Computed values

BeZn/a-ZrO₂
functional: r²SCAN
remark: a learned potential made the glass
metal work function after separation from the dielectric: 4.107 eV
unrelaxed W_sep: 2.532 J m-2

crystalline TiAlN₂/a-HfO₂, with 4.5 O/nm² at the interface
functional: r²SCAN
remark: a learned potential made the glass
metal work function after separation from the dielectric: 6.093 eV

crystalline TiWN₂/a-Al₂O₃, with 4.5 O/nm² at the interface
functional: r²SCAN
remark: a learned potential made the glass
metal work function after separation from the dielectric: 5.836 eV

crystalline TaVN₂/a-Al₂O₃, with 2 O/nm² at the interface
functional: r²SCAN
remark: a learned potential made the glass
metal work function after separation from the dielectric: 4.489 eV
unrelaxed W_sep: 2.928 J m-2

crystalline NbTiN₂/a-ZrO₂, with 2 O/nm² at the interface
functional: r²SCAN
remark: a learned potential made the glass
metal work function after separation from the dielectric: 4.638 eV
unrelaxed W_sep: 3.526 J m-2

largely disordered NbNi/a-Al₂O₃, with 2 O/nm² at the interface
functional: r²SCAN
remark: a learned potential made the glass
metal work function after separation from the dielectric: 4.189 eV
unrelaxed W_sep: 2.615 J m-2

crystalline AuPt on amorphous Al2O3 with 2 O/nm² between them
functional: r²SCAN
remark: a learned potential made the glass
metal work function after separation from the dielectric: 5.934 eV
unrelaxed W_sep: 0.986 J m-2

crystalline MoTaN₂/a-ZrO₂, with 7 O/nm² at the interface
functional: r²SCAN
remark: a learned potential made the glass
metal work function after separation from the dielectric: 6.736 eV

crystalline Rh/a-Al₂O₃, with 4.5 O/nm² at the interface
functional: r²SCAN
remark: a learned potential made the glass
metal work function after separation from the dielectric: 5.926 eV
unrelaxed W_sep: 1.633 J m-2

crystalline Mo/a-HfSiO₄
functional: r²SCAN
remark: a learned potential made the glass
metal work function after separation from the dielectric: 4.604 eV
unrelaxed W_sep: 1.367 J m-2

crystalline W₃HfC₄/a-Al₂O₃, with 4.5 O/nm² at the interface
functional: r²SCAN
remark: a learned potential made the glass
metal work function after separation from the dielectric: 5.060 eV

largely disordered LaMg on amorphous Al2O3 with 4.5 O/nm² between them
functional: r²SCAN
remark: a learned potential made the glass
metal work function after separation from the dielectric: 2.895 eV

crystalline MoTi/a-ZrO₂, with 7 O/nm² at the interface
functional: r²SCAN
remark: a learned potential made the glass
metal work function after separation from the dielectric: 4.199 eV
unrelaxed W_sep: 3.500 J m-2

crystalline ZrAlN₂/a-ZrO₂, with 2 O/nm² at the interface
functional: r²SCAN
remark: a learned potential made the glass
metal work function after separation from the dielectric: 4.563 eV
unrelaxed W_sep: 4.279 J m-2

crystalline RuTi/a-HfO₂, with 4.5 O/nm² at the interface
functional: r²SCAN
remark: a learned potential made the glass
metal work function after separation from the dielectric: 4.341 eV
unrelaxed W_sep: 3.442 J m-2

crystalline HfAlN₂/a-HfO₂, with 7 O/nm² at the interface
functional: r²SCAN
remark: a learned potential made the glass
metal work function after separation from the dielectric: 5.824 eV